Formula; Case; Method; Remark; Result
stepped H-covered Si(001)-(2×1) with SB steps of the nonrebonded type; "reaction Ge2H6(g) + H* → GeH3* + GeH4(g) (exchange with a surface group; the molecule's Ge atom gives one of its own H atoms to the leaving group, and takes the surface's) at a surface Si atom at a step's edge, 4.73 nm² supercell"; rev-vdW-DF2//r2SCAN+rVV10; not checked against measurements; "ΔE‡ (from the adsorbed state) 1.37 eV; relative energy of the transition state (zero = separated reactants) 1.05 eV; Eb,rev referenced to the adsorbed products 1.25 eV; maximum uphill energy along the full pathway through desorption, from any state to any later one 1.40 eV"
otherwise H-covered Ge(110); "reaction SiH2CH3* → SiH* + CH4(g) (elimination from an adsorbed fragment; the group's CH3 leaves with one of its own H atoms) at two bonded surface atoms (Ge-SiH2CH3 and Ge-H), 1.36 nm² cell"; RPBE//r2SCAN+rVV10; not checked against measurements; "ΔE‡ (from the start of the path) 2.61 eV; Eb,rev referenced to the adsorbed products 1.29 eV"
clean (100)-oriented TiN surface; "reaction C6H18NSi2* + H2 → SiMe3(NHSiMe3) + H* at a full inhibitor layer of hexamethyldisilazane (bound by SiMe3(NHSiMe3) → Si2C6H18N* + ½ H2; 1.7 per nm²), surface cell area 1.78 nm²"; optB88-vdW//r2SCAN+rVV10; r2SCAN+rVV10 missed its lab check on layers' densities and losses; "barrier height measured from the adsorbed state 0.54 eV; ΔETS (vs. separated reactants) 0.46 eV; energy change of reaction from isolated reactants to adsorbed products -0.03 eV; overall energy change of reaction from isolated reactants to isolated products 1.64 eV; by-product desorption energy 1.67 eV"
amorphous SiO2 with 4.1 OH per nm²; "reaction O-H* + O-ZnMe* → (O)2Zn* + CH4 (later ligand exchange; following O-H* + ZnMe2 → O-ZnMe* + CH4; the grafted Zn is bonded to one O of the surface), 1.45 nm² cell"; HSE06-D3(BJ)//r2SCAN+rVV10; "r2SCAN+rVV10 missed its lab check on barriers; may be largely strain; one patch of a glass that a learned potential made"; "barrier height 1.27 eV; Eb,rev referenced to the adsorbed products 1.29 eV"
bare Mo(110); "reaction triazole → C2H3N3* (with its ring open; triazole = 1,2,4-triazole), 1.12 nm² cell"; RPBE//r2SCAN+rVV10; r2SCAN+rVV10 missed its lab check on barriers; "barrier height measured from the adsorbed state 0.43 eV; ΔETS (vs. separated reactants) -0.35 eV"
Ru(0001) with an ordered (2×2) adlayer of hcp-site O at θ = 1/4; reaction Ru(EtCp)2 → Ru(EtCp)* + EtCp* (dissociative adsorption), 1.01 nm² supercell; rev-vdW-DF2//r2SCAN+rVV10; r2SCAN+rVV10 missed its lab check on barriers; "ΔE‡ (from the adsorbed state) 1.07 eV; relative energy of the transition state (zero = separated reactants) -0.18 eV; reverse activation barrier Ea(rev) 0.88 eV; maximum uphill energy along the reaction pathway, from any state to any later one 1.07 eV"
hydroxylated β-Ga2O3(010) surface (5.8 terminal OH nm⁻², 5.8 bridging OH nm⁻²); reaction O-H* + Hf(NEtMe)4 → O-Hf(NEtMe)3* + HNEtMe (first ligand exchange), 1.37 nm² supercell; r2SCAN+rVV10; "this method missed its lab check on barriers; a barrierless path may exist; a lower path may exist"; "ΔE‡ (from the adsorbed state) 0.12 eV; relative energy of the transition state (zero = separated reactants) -1.64 eV; Eb,rev referenced to the adsorbed products 0.83 eV; maximum uphill energy along the full pathway through desorption, from any state to any later one 0.92 eV"
amorphous Si3N4 with 4.3 NH2 and 4.3 NH per nm²; "reaction C2F3O2* + H2 → CF3COOH + H* at a full inhibitor layer of CF3COOH (bound by CF3COOH + NH2* → C2O2F3* + NH3; 3.4 per nm²), 1.16 nm² cell"; HSE06-D3(BJ)//r2SCAN+rVV10; "r2SCAN+rVV10 missed its lab check on layers' densities and losses; its edge-sharing tetrahedra may be unusually reactive; one patch of a glass that a learned potential made; the slab has a lower form"; "barrier height measured from the adsorbed state 2.00 eV; ΔETS (vs. separated reactants) 1.88 eV; energy change of reaction from isolated reactants to adsorbed products 0.11 eV; overall energy change of reaction from isolated reactants to isolated products 0.94 eV; by-product desorption energy 0.84 eV"